Computed values

ZrNbCN in P3m1
functional: PET-OMat-S (machine-learned potential)
single-crystal elastic constant C44: 91.13 GPa
Poisson's ratio (Hill): 0.278

TaTi2Si3 in P2/m
functional: TM
calculated energy gap: 0.00 eV

cubic barium fluoride in Fm-3m, (110) surface, t_film = 8.7 Å
functional: DFT-HSE06
electron affinity χ: 0.57 eV

SrPd6Si4 in P-6m2
functional: r2SCAN+SOC
electronic density of states near the Fermi level (within about 0.4 eV): 0.359 states/eV per atom

Al5PSb4 in Cm, Ge substituting for P, 1 in 5
functional: DFT-HSE06
calculated maximum bandgap in the neighbourhood of the Fermi energy: 1.408 eV
calculated HOMO-LUMO gap: 0.000 eV

NiTeO4 in P21/c, point defect F_O (next to 2 Ni and 1 Te), 1 in every 24 substituted
functional: DFT-HSE06
calculated HOMO-LUMO gap: 0.782 eV
net magnetic moment of the simulation cell (spin only): 1 μ_B
max. atomic spin moment m_s: 1.763 μ_B

BaSrAl4O8 in P-31m, neutral point defect Ba_i, 42-atom cell, chemical potentials of the pure elements
functional: MACE-MPA-0 (machine-learned potential)
defect formation enthalpy ΔH_f: 2.87 eV

Sc4SbTe3 in I4/mmm, neutral Te vacancy (site 1 of 2), 32-atom cell, from the pure elements
functional: DFT-PBEsol
defect formation enthalpy ΔH_f: 3.51 eV